First-principles data

r2SCAN ΔSCF on r2SCAN+rVV10 geometries predicts that an F atom (bonded to Mo, and to Al of the surface; F-Mo 2.08 Å, F-surface Al 1.82 Å; one of 2 alike) of intact adsorbed MoF6 on bare NiAl(110) (coverage 1.08 per nm²) (remark: not checked against measurements; partly dissociated, with a bond stretched by over 18%) has a F 1s CLS vs. Mo-bonded F in gas-phase MoF$_6$ (WF of the adsorbate-free surface added) of -3.42 eV, an initial-state contribution to the F 1s core-level shift relative to F bonded to Mo in gas-phase MoF$_6$, with the work function of the adsorbate-free surface added of -1.20 eV and a final-state term of ΔBE(F 1s) vs. F bonded to Mo in gas-phase MoF$_6$, after adding the work function Φ of the adsorbate-free surface of -2.22 eV.

r2SCAN ΔSCF on r2SCAN+rVV10 geometries gives an F atom (in a molecule with no bond to the surface; bonded to Cl; 2.0 Å above the adsorbate-free surface's top heavy atom) of intact adsorbed ClF3 on pristine am-InGaZnO$_4$ surface (at a coverage of 0.86/nm²) (remark: not checked against measurements; one small patch, and a learned potential made the glass; partly dissociated, with a bond stretched by over 18%; at best metastable, as a reacted form is lower; less sure, as electrons probably drifted into a level that the hole pulls down; a charge-transfer final state, so the main line may lie higher) a F 1s core-electron binding energy shift (ΔCEBE) from F attached to Cl by a bond of 1.61 Å in gaseous ClF$_3$ of -4.08 eV and a final-state (screening) part of the F 1s shift (relative to F bonded to Cl in gaseous ClF3, 1.61 Å from its heavy neighbour) of -2.62 eV.